Simulation summary

- BaCr5Se8 in C2/m: r2SCAN elastic constant C11 99.6 GPa, elastic constant C12 33.2 GPa, elastic constant C13 46.0 GPa, elastic constant C22 122 GPa, elastic constant C23 39.6 GPa, elastic constant C33 105 GPa
- AgCrTaS4 in Imma: r2SCAN (remark: metallic, and in good metals electrons carry most of the heat) B/G ratio 3.36, speed of longitudinal sound waves 4.52 km s⁻¹, transverse sound velocity 2.09 km s⁻¹, Debye-averaged speed of sound 2.35 km s⁻¹, Debye temperature θD 259 K, lower limit of lattice thermal conductivity 0.66 W m-1 K-1
- BeFeGe2O6 in C2/c: r2SCAN+U cell volume per atom 11 Å3/atom
- BaFeO5Sr2 in Immm: r2SCAN+U B/G ratio 2.69, speed of longitudinal sound waves 5.39 km s⁻¹, transverse sound velocity 2.69 km s⁻¹, Debye-averaged speed of sound 3.01 km s⁻¹, Debye temperature θD 365 K, lower limit of lattice thermal conductivity 0.99 W m-1 K-1
- Li3Mn2NpSe6 in C2/m: r2SCAN zz component of the Mn electric-field-gradient tensor in its principal axis system -0.17 ×10²¹ V/m², manganese electric field gradient (EFG) asymmetry parameter 0.33, size of the Mn NMR quadrupolar coupling CQ 1.32 MHz, highest ν_NQR(Mn) 0.387 MHz
- PrRhZn in Pnma: r2SCAN resistivity–mean free path product along the worst axis 39.4 ×10⁻¹⁶ Ω m²
- C6H8CaN2O8S2 in P-1: r2SCAN+rVV10 nearest-neighbour O–H distance 0.97 Å, nearest-neighbour C–O distance 1.25 Å, nearest-neighbour C–N distance 1.31 Å, nearest-neighbour C–S distance 1.72 Å, nearest-neighbour Ca–O distance 2.32 Å
- Ca6Se8Zr in Fm-3m: GW (G0W0@r2SCAN) computed smallest direct gap 3.25 eV, quasiparticle weight at the valence band maximum 0.78, quasiparticle residue at the bottom of the conduction band 0.78, bandgap calculated with spin–orbit coupling (SOC) 3.10 eV, computed lowest direct bandgap including spin-orbit interaction 3.10 eV
- Ac3Rb3Te8U in R-3m: r2SCAN+rVV10 mean Rb Bader volume 30.6 Å^3, mean Ac Bader volume 27.9 Å^3, mean U Bader volume 23.4 Å^3, mean Te Bader volume 54.7 Å^3
- In4PtRhSr2 in Amm2: r2SCAN Fermi-level DOS projected onto Sr 4d orbitals (per eV per Sr atom) 0.31, Fermi-level DOS projected onto Rh 4d orbitals (per eV per Rh atom) 0.50, Fermi-level DOS projected onto Pt 5d orbitals (per eV per Pt atom) 0.18, Fermi-level DOS projected onto In 5s orbitals (per eV per In atom) 0.055, Fermi-level DOS projected onto In 5p orbitals (per eV per In atom) 0.40
- BaHfNpO6 in P-31c: r2SCAN+U cell volume per atom 17 Å3/atom
- SrAg4F12 in Im-3m: r2SCAN Fermi-level DOS projected onto Ag 4d orbitals (per eV per Ag atom) 0.79, Fermi-level DOS projected onto Sr 4d orbitals (per eV per Sr atom) 0.007, Fermi-level DOS projected onto F 2p orbitals (per eV per F atom) 0.21
- Li7O6Tc in R3: r2SCAN total magnetic moment per atom 0.1 μB per atom
- CsHO3Se in P-1: r2SCAN shifted to the HSE06 gap refractive index at 10° from [001] at a wavelength of 589 nm 1.65, index of refraction at 589 nm along a principal axis tilted 41° from a 1.72, refractive index at 589 nm for light polarized at 30° to b 1.76
- N2PSnTi4 in P-6m2: r2SCAN number of 3p electrons per phosphorus atom in filled states 3.7, occupied P 3p band centre relative to EF -3.80 eV, number of 2p electrons per nitrogen atom in filled states 4.1, occupied N 2p band centre relative to EF -5.59 eV
- CsGdO2 in P63/mmc: r2SCAN zz component of the Cs electric-field-gradient tensor in its principal axis system -23.6 ×10²¹ V/m², cesium electric field gradient (EFG) asymmetry parameter 0.00, size of the Cs NMR quadrupolar coupling CQ 1.96 MHz, highest ν_NQR(Cs) 0.420 MHz, zz component of the Gd electric-field-gradient tensor in its principal axis system 21.1 ×10²¹ V/m², gadolinium electric field gradient (EFG) asymmetry parameter 0.00
- NiPd4Sb3Sr2 in P-4m2: r2SCAN number of 3d electrons per nickel atom in filled states 8.8, occupied Ni 3d band centre relative to EF -1.62 eV, number of 4d electrons per palladium atom in filled states 9.4, occupied Pd 4d band centre relative to EF -3.29 eV, number of 5s electrons per antimony atom in filled states 1.6, occupied Sb 5s band centre relative to EF -9.88 eV
- CrIr6V in P-6m2: r2SCAN total magnetic moment per atom 0.0 μB per atom
- C12H10Na2O6P2 in C2/c: r2SCAN+rVV10 elastic constant C44 7.4 GPa, elastic constant C55 32.7 GPa, elastic constant C66 7.3 GPa, elastic constant C15 40.3 GPa, elastic constant C25 8.7 GPa, elastic constant C35 18.7 GPa
- C16H20CuN14 in P-1: r2SCAN+rVV10 formation energy from the elements 0.0 eV per atom
- Au2InSr in R-3m: r2SCAN wavelength of the dip in reflectivity 440 nm, reflectance at the dip 31 %
- Zr4Zn2S in C2/m: r2SCAN Zn–Zn nearest-neighbor distance 2.48 Å, nearest-neighbour Zr–S distance 2.51 Å
- Ba2Ga3Zn6 in P-62m: r2SCAN number of 5p electrons per barium atom in filled states 6.0, occupied Ba 5p band centre relative to EF -13.41 eV, number of 3d electrons per zinc atom in filled states 10, occupied Zn 3d band centre relative to EF -7.24 eV, number of 4s electrons per gallium atom in filled states 1.6, occupied Ga 4s band centre relative to EF -6.05 eV
- Rb5Nb2S4Cl9 in Immm: r2SCAN+rVV10 size of the S NMR quadrupolar coupling CQ 31.9 MHz, highest ν_NQR(S) 16.1 MHz
- La4PPdTe2 in P2/m: r2SCAN+rVV10 formation energy from the elements -1.6 eV per atom
- Ag2Au5Sb in Cmmm: r2SCAN zz component of the Sb electric-field-gradient tensor in its principal axis system 8.03 ×10²¹ V/m², antimony electric field gradient (EFG) asymmetry parameter 0.64, size of the Sb NMR quadrupolar coupling CQ 105 MHz, highest ν_NQR(Sb) 29.6 MHz
- Ba3Pt3Zn2 in Cmcm: r2SCAN formation energy from the elements -0.7 eV per atom
- Y2TiPt3Si4 in P-4m2: r2SCAN density of states at the Fermi level with spin-orbit coupling 0.34 per eV per atom, SOC-corrected cohesive energy 5.79 eV per atom
- Zr2ZnGa2 in C2/m: r2SCAN nearest-neighbour Zn–Ga distance 2.43 Å, nearest-neighbour Zr–Ga distance 2.81 Å
- GeSi7Ti4 in I212121: r2SCAN elastic constant C11 317 GPa, elastic constant C12 27.1 GPa, elastic constant C13 22.8 GPa, elastic constant C22 412 GPa, elastic constant C23 89.1 GPa, elastic constant C33 322 GPa
- LaPdZn2 in Cmcm: r2SCAN number of 5d electrons per lanthanum atom in filled states 2.7, occupied La 5d band centre relative to EF -2.40 eV, number of 4f electrons per lanthanum atom in filled states 0.2, occupied La 4f band centre relative to EF -1.76 eV, number of 4d electrons per palladium atom in filled states 9.4, occupied Pd 4d band centre relative to EF -3.47 eV
- La2O7SbY in Imma: r2SCAN mean Bader charge on lanthanum atoms 2.17 e, mean Bader charge on yttrium atoms 2.25 e, mean Bader charge on antimony atoms 3.05 e, mean Bader charge on oxygen atoms -1.38 e